{"formula": "Cl2 F1 Pb1", "sg": "I4/mmm, #139", "xc": "vdW-DF", "remark": "doubtful: the gap is so narrow that the bands may be inverted", "electron effective mass [m_e]": 0.28}
{"formula": "Au2 Bi1 Cs4 Sb1", "sg": "Amm2, #38", "xc": "DFT (LDA)", "electron effective mass [m_e]": 0.40}
{"formula": "Be2 Ge2 P3 Sb1", "sg": "C2, #5", "xc": "WC", "electron effective mass [m_e]": 0.32}
{"formula": "As1 Be4 Na4 P3", "sg": "I4mm, #107", "xc": "DFT-PBEsol", "remark": "doubtful", "electron effective mass [m_e]": 0.42}
{"formula": "Li1 Na2 Sb1", "sg": "P63/mmc, #194", "xc": "LDA (VWN)", "electron effective mass [m_e]": 0.10}
{"formula": "Cs5 Cu1 O2 Te1", "sg": "P4/mmm, #123", "xc": "DFT (r2SCAN)", "electron effective mass [m_e]": 0.57}
{"formula": "Al4 As4 Ga1 In1 P2", "sg": "Cm, #8", "xc": "hybrid DFT (HSE06)", "remark": "doubtful", "electron effective mass [m_e]": 0.32}
{"formula": "S5 Ta2", "sg": "C2/c, #15", "xc": "HLE16", "electron effective mass [m_e]": 0.33}